Computed values

PBE0 predicts that Be1 Cd1 Se2 [Cm] (biaxially strained by -0.75% in the (010) plane) has a calculated band gap of 3.23 eV.

HSE06 predicts that Ag1 Bi1 S1 Se1 [P3m1] (constrained to the YAgSeS lattice) has a mean NN distance of 2.620 Å and a mean distance d$_{avg}$ of the 6 nearest atoms from the Bi site of 2.860 Å.